With r2SCAN meta-GGA, we obtain for CdCN₂ in R-3m a density of 4.72 g/cm³ and an energy above competing phases of -3 meV/atom.
Calculations on Sc₂BiS in R-3m with isotropic Eliashberg theory in r²SCAN yield a superconducting temperature by isotropic Eliashberg theory of 1.3 K.
With Boltzmann equation in r²SCAN, with Al's mass set to 69.7, we obtain for MgAl2SiN4 in I-42m (temperature: 300, mass of: Al, mass: 69.7) a share of the lattice thermal conductivity that is tunnelling between modes at 300 K by the Boltzmann equation in r2SCAN, with one element's mass changed of 0.13 %, a share of the heat-carrying phonons' scattering that is by four-phonon collisions at 300 K by the Boltzmann equation in r2SCAN, with one element's mass changed of 1.6 %, a free path beyond which half of the heat is carried at 300 K by the Boltzmann equation in r2SCAN, with one element's mass changed of 248.5 nm, a lattice thermal conductivity along a at 300 K by the Boltzmann equation in r2SCAN, with one element's mass changed of 103.96 W/(m K), a lattice thermal conductivity along b at 300 K by the Boltzmann equation in r2SCAN, with one element's mass changed of 103.96 W/(m K) and a lattice thermal conductivity along c at 300 K by the Boltzmann equation in r2SCAN, with one element's mass changed of 91.96 W/(m K).
With r2SCAN meta-GGA, we obtain for a (110)-oriented surface of ordered Cd₀.₈Zn₀.₂O in Cmc2₁ a surface energy of 0.97 J/m².
With Boltzmann equation in r²SCAN, we obtain for CaGd₄O₇ in P-1 (remark: without scattering by spins) a ratio of the best direction's lattice thermal conductivity to the worst's at 300 K by the Boltzmann equation in r2SCAN of 1.44, a lattice thermal conductivity in r2SCAN at 300 K in the worst direction of 2.25 W/(m K) and a mean lattice thermal conductivity at 300 K by the Boltzmann equation in r2SCAN of 2.70 W/(m K).
Calculations on 2H-BaNiO₃ in P6₃/mmc with r2SCAN meta-GGA yield a density of 6.13 g/cm³, an energy above competing phases of -106 meV/atom and a cohesive energy of 5.00 eV/atom.
Calculations on Ta5Rh in C2/m with the Boltzmann equation for a metal (on r²SCAN's electron-phonon coupling, with PBEsol's spin-orbit correction) yield a mean free path of electrons at 300 K in r2SCAN, with any correction for spin-orbit coupling of 8.1 nm, a phonon-limited resistivity at 300 K of 14.57 μΩ cm, a resistivity at 300 K of a square wire 8 nm wide in r2SCAN, with any correction for spin-orbit coupling of 24.9 μΩ cm, a Drude lifetime of the electrons at 300 K in r2SCAN, with any correction for spin-orbit coupling of 11.7 fs, a ratio of the highest to the lowest resistivity by direction in r2SCAN, with any correction for spin-orbit coupling of 1.59 and a phonon-limited resistivity at 300 K along the best direction in r2SCAN, with any correction for spin-orbit coupling of 12.60 μΩ cm.
With r²SCAN+rVV10, we obtain for a (0001)-oriented surface of Fe₅Sn in P-3m1 a work function of 4.63 eV.
With HSE06, on the structure from r²SCAN, we obtain for Gd₃FeO₆ in Cmc2₁ an electronic permittivity of 4.07.
With r²SCAN+U, we obtain for Mg₃Mo₂O₇ in Cc a calculated Kane energy of the transition across the least direct gap of 0.14 eV, a calculated height of the onset of absorption above the band gap of 0.18 eV, a birefringence at 589 nm of 0.574 and a refractive index at 589 nm of 1.80.
With G0W0 with the Wannier-Mott model (from r²SCAN), we obtain for SrMg2As2 in P-3m1 (remark: estimated for the indirect exciton, with the direct one at 2.69 eV, and with the binding by the Wannier-Mott model) a calculated optical gap by G0W0 and the Bethe-Salpeter equation of 2.41 eV.
Calculations on UNiAs₂ in P4/nmm with r2SCAN meta-GGA yield a net moment of 0.00 μB per atom.
With r²SCAN+U, we obtain for SrMnTeO₆ in P312 a shear modulus of 54 GPa and a Young's modulus of 138 GPa.
Calculations on SrNi₂Ge in P6₃/mmc with r2SCAN meta-GGA yield a bulk modulus of 81 GPa.
With r²SCAN+rVV10, we obtain for AgGa₂AsTe₂ in I-4m2 a net moment of 0.00 μB per atom.
With r2SCAN meta-GGA, we obtain for CuAl₅Se₈ in F-43m a density of 4.70 g/cm³, an energy above competing phases of 30 meV/atom and a cohesive energy of 3.91 eV/atom.
Calculations on CaPd₈ in I4/mmm with r2SCAN meta-GGA yield a phonon-limited resistivity at 300 K along the best direction in r2SCAN, with any correction for spin-orbit coupling of 14.47 μΩ cm.
Calculations on a (100)-oriented surface of CdSiN₂ in Pna2₁ with r²SCAN+rVV10 yield a surface energy of 1.95 J/m².
With r2SCAN meta-GGA, we obtain for Hf₄TaC₄ in I4/m (remark: the magnetic order is undecided) a net moment of 0.04 μB per atom.
With r2SCAN meta-GGA, we obtain for Ca₂Pt₇HgP₃ in I-4m2 an energy of formation of -0.84 eV per atom.
Calculations on ZnMnGa₄Se₈ in P-4 with r²SCAN+rVV10 yield a largest atomic moment of 4.25 μB, a magnetisation of 0.00 T and a lead of parallel spins over the best other order of -8 meV per magnetic atom.
Calculations on AgCuCdSiS4 in I-4 with HSE06 hybrid DFT yield a calculated least direct gap of 2.13 eV.
With G0W0 with spin-orbit coupling, we obtain for TlYS₂ in R-3m a calculated band gap of 2.41 eV.
Calculations on MgRh₂ in P6₃/mmc with r²SCAN+rVV10 yield a volume of 15.6 Å³ per atom.